Calculated properties

[Boltzmann equation in r2SCAN+U] monoclinic GaMoO3 (gallium molybdenum oxide) [C2/c] (remark: without scattering by spins): κ_L,max/κ_L,min at 300 K from the r²SCAN+U phonon BTE = 1.48, minimum over directions of the lattice thermal conductivity κ_l at 300 K from Boltzmann transport using r2SCAN with a Hubbard U correction = 11.83 W m-1 K-1, isotropically averaged lattice contribution to the thermal conductivity at 300 K (DFT+U, r2SCAN functional) = 14.49 W m-1 K-1
[r2SCAN+rVV10, with independent particles] tetragonal SnP: imaginary part of the film's refractive index at 365 nm = 3.77, film n at 365 nm = 2.54
[DFT (r2SCAN)] monoclinic Hf2Ti2N3 (hafnium titanium nitride) [C2/m], (001)-oriented surface: γ_surf = 2.18 J/m²
[DFT (r2SCAN)] ErNi2Si2 [I4/mmm], (112) surface, no spin: γ_surf = 1.86 J/m²
[r2SCAN+rVV10, from the optical spectrum] orthorhombic BaLa3Te4 (barium lanthanum telluride) [Cmmm]: ω_p,intra = 3.84 eV
[r2SCAN, from the Fermi surface] Sr3Au [Cmcm]: average plasma frequency ω_p = 2.99 eV
[G0W0 with spin-orbit coupling] Ca2CdSe3 [Cc]: calculated bandgap energy = 3.75 eV
[DFT (r2SCAN)] monoclinic Cd3Se2S [Cc]: static ε_r = 9.8
[DFT (r2SCAN)] rhombohedral Mo-Al compound MoAl5 [R-3c], (11-20)-oriented surface: E_vac − E_F = 4.21 eV
[r2SCAN+U] hexagonal Mg2Ti3O8 (magnesium titanium oxide) [P63mc], (10-13)-oriented surface: γ_surf = 1.15 J/m²
[r2SCAN+U] trigonal NaTlNiF6 (sodium thallium nickel fluoride) [P-31c]: average volume per atom = 13.8 Å³ per atom
[r2SCAN, intrinsic part, bands filled at 300 K] hexagonal Hf-Cu-Ga compound HfCuGa [P63/mmc] (remark: two meshes differ by 9): SHC for spin along the spin-current direction (r2SCAN) = 13 ħ/e S/cm
[r2SCAN, for the best-conducting or the mean polarisation] cubic Sc3CaAsSe3 [Pm-3m]: lowest plasmon resonance energy (max-conductivity or avg. polarization) = 1.59 eV
[DFT (r2SCAN)] rhombohedral MgAl10O16 (magnesium aluminum oxide) [R3m], (11-20)-oriented surface: γ_surf = 2.01 J/m²
[r2SCAN's bands with HSE06's correction to the gap (with spin-orbit coupling)] triclinic LaVN3 (lanthanum vanadium nitride) [P1], temperature: 900, carriers: electrons, doping: 19: calculated E_g (with SOC) = 1.61 eV
[r2SCAN+DMFT at 600 K with a fixed double counting, paramagnetic, with an assumed rate for phonons] hexagonal Sm-Mn-Sn compound SmMn6Sn6 [P6/mmm]: electrical resistivity at 600 K from dynamical mean-field theory = 217 μΩ-cm, thermopower at 600 K from DMFT = -0.8 μV K⁻¹